Calculated properties

formula & space group & case & functional & remark & result \\
\hline
4H-SiC & - & vacancy–O defect pair (V_Si–Oᵢ), at a hexagonal (h) Si lattice site, total spin moment 1 μB in the +1 charge state and 0 μB in the 0 charge state & HISS & the same atoms are lower as another defect; the spin is unsure; may be a broken-symmetry spin state; such values missed their lab check & vertical emission energy if radiative (electron capture at charge +1) 1.38 eV; vertical photoionization energy (electron release from charge 0) 3.55 eV; vertical emission energy if radiative (hole capture at charge 0) 0.13 eV; vertical photoionization energy (hole release from charge +1) 2.30 eV \\
monoclinic HfO₂ & - & La–Cu defect pair (La_Hf–Cuᵢ), total magnetization (μB): 0 for q = 0, 1 for q = -1, metastable minimum for q = 0 & HISS & one charge is never the lowest (negative U); the host also self-traps holes; such values missed their lab check & vertical emission energy if radiative (hole capture at charge -1) 4.54 eV \\
diamond cubic Si & Fd-3m & B on Si's site next to Pt on Si's site, net spin 1 μB at charge 0 and 0 μB at charge -1 & DD-r²SCAN & such values missed their lab check & vertical emission energy if radiative (electron capture at charge 0) 0.33 eV; vertical photoionization energy (electron release from charge -1) 0.51 eV; vertical emission energy if radiative (hole capture at charge -1) 0.64 eV; vertical photoionization energy (hole release from charge 0) 0.82 eV \\
β-Ga₂O₃ & #12 & S–vacancy defect pair (S_O–V_Ga), CN(Ga site) = 4 O at 1.84 Å on average, CN(O site) = 3 Ga at 1.87 Å on average, total moment 0 μ_B in the +1 charge state and 1 μ_B in the 0 charge state & DD-r²SCAN & one charge is never the lowest (negative U); the same atoms are lower as another defect; a lower electronic state was found; it has rearranged away from the named sites; the host also self-traps holes; such values missed their lab check & vertical emission energy if radiative (hole capture at charge 0) 1.50 eV \\
ordered Hf₀.₅Zr₀.₅O₂ & #7 & Si–vacancy defect pair (Si_Hf–V_O), at an O site coordinated by 2 Hf and 1 Zr (mean distance 2.11 Å), magnetic moment 1 μB in charge state +1 and 0 μB in charge state 0, metastable configuration in charge state +1 & HSE06 & it has rearranged away from the named sites; one charge is never the lowest (negative U); such energies were too low in their lab check & vertical emission energy if radiative (electron capture at charge +1) 1.39 eV; vertical photoionization energy (electron release from charge 0) 4.30 eV \\